DFT results

Crystal & Space group & Functional & Remark & Heat of formation [eV/atom] \\
\hline
HgLiK$_{2}$F$_{6}$ & Fm-3m & r²SCAN-L & - & -2.26 \\
TaMo2ReSe8 & Pmm2 & r²SCAN+D3(BJ) & - & -0.66 \\
Fe5Pt4Ni7 & Pmmm & vdW-DF2 & doubtful: it includes the strain energy of another functional's geometry & -0.04 \\
MnSbO$_{4}$ & #13 & PBEsol & - & -1.52 \\
RhAsSe & #198 & r2SCAN & - & -0.67 \\
Zr5Ta3Rh & Imm2 & r2SCAN & - & -0.02 \\
Y$_{2}$Pd$_{6}$B & #166 & PET-MAD-S 1.6 (machine-learned potential) & doubtful & -0.85 \\
Ta$_{5}$Pt & #65 & HSE06 & doubtful: it includes the strain energy of another functional's geometry & -0.29 \\
LaRh$_{4}$Hg & #216 & MACE-MPA-0 (machine-learned potential) & - & -0.31 \\
BaW2O6 & P-31m & r2SCAN & - & -2.43 \\
WMo2Se4Te2 & Cm & LDA & doubtful: it includes the strain energy of another functional's geometry & -0.45 \\
RuAlGa & #43 & WC & doubtful: it includes the strain energy of another functional's geometry & -0.56 \\